[LDA on PBEsol geometries] Co (P63/mmc), randomly placed Si atoms on Co sites, 12.0 per 100 lattice sites, begun with parallel moments: site-averaged absolute magnetic moment = 1.09 μB, max. abs. site magnetic moment = 1.52 μB